Computed values

Q: What does PET-MAD-S 1.6 (machine-learned potential) give for Ra2SrPtO6 (Fm-3m)?
A: The longitudinal speed of sound in a polycrystal is 4.431 km/s, the transverse speed of sound in a polycrystal is 2.362 km/s and the elastic Debye temperature is 309.9 K.

Task: estimate the PBEsol result for MgZnPt₆ (Fm3̄m).
Answer: longitudinal speed of sound in a polycrystal 4.426 km/s, transverse speed of sound in a polycrystal 2.238 km/s and elastic Debye temperature 304.7 K